Computed values

Compound  Space group  Functional  Theoretical band gap [eV]
In5GaN6  Pmm2  GGA-PBEsol  0.00